Calculated properties

1. adsorbate-free Pt(111), O atom (bonded to 3 Pt of the surface) of the adsorbed product of the step OH* → O* + H* (earlier: OH is adsorbed alone), adsorbate coverage of 0.94 per nm²: r2SCAN ΔSCF on r2SCAN+rVV10 geometries (remark: not checked against measurements; the program warned about the relaxation's electronic state; the product may have lower forms) core-level O 1s binding-energy shift (relative to O bonded to 2 H in gaseous H2O, after adding the adsorbate-free surface's work function) -4.22 eV, initial-state part of the O 1s shift (relative to O bonded to 2 H in gaseous H2O, after adding the adsorbate-free surface's work function) 2.64 eV, final-state (screening) part of the O 1s shift (relative to O bonded to 2 H in gaseous H2O, after adding the adsorbate-free surface's work function) -6.86 eV
2. GaAs (F-43m, cubic), ordered Sn-for-Ga substitution (1 per 8 Ga sites), charge-neutral Ga7SnAs8 cell with F-43m symmetry, under [111] uniaxial tensile stress, remaining stresses zero: HSE06 on r2SCAN geometries (remark: not checked against measurements; earlier instabilities weren't tested) ideal tensile strength (estimated at r2SCAN's peak strain) 11.0 GPa